The band of the O-H stretch of weakly hydrogen-bonded OH bonded to Si (4 modes per cell) at the reacting site before the step O-MoOCl3* + NH3 → O-MoOCl2(NH2)* + HCl (earlier: MoOCl4 binds at O-H and loses Cl as HCl) on α-cristobalite SiO2(101) with 4.9 single silanols per nm² (1.6 nm² cell) was studied in r²SCAN+rVV10 (remark: such values missed their lab check in r2SCAN+rVV10), where its ω_harm (intensity-weighted mean) equals 3749 cm⁻¹ and its ν̃_harm with H replaced by ²H equals 2731 cm⁻¹.